Calculated properties

AcOCl (space group P4/nmm), (100) surface, 6.3 Å film; HSE06; E_vac − E_CBM: 1.25 eV
BiS₆Sc₃ (space group P2₁/m, monoclinic), (010) face, 3.8 Å film; r2SCAN; E_vac − E_CBM: 4.03 eV
Mg2Cd3S4Te (space group R3m), (11-20) surface, 6.3 Å film; r2SCAN+rVV10; E_vac − E_CBM: 3.69 eV
Mo₂S₁₀W₃, 2D sheet; HSE06; E_vac − E_CBM: 3.95 eV
Cl₂H₂MgO (space group Pnma, orthorhombic), (001) face, 16.9 Å film; PBEsol+D3(BJ); E_vac − E_CBM: 3.54 eV
HfO2, (100) film, about 7 Å thick; r2SCAN; E_vac − E_CBM: 1.78 eV
N₂SrTi, slab cut parallel to the (100) plane, about 10 Å thick, with Zr for the outermost Ti; HISS+SOC; E_vac − E_CBM: 1.14 eV
GeTe₆Ti (space group C2/m, monoclinic), 2D sheet, 1 layer; optB86b-vdW; E_vac − E_CBM: 4.54 eV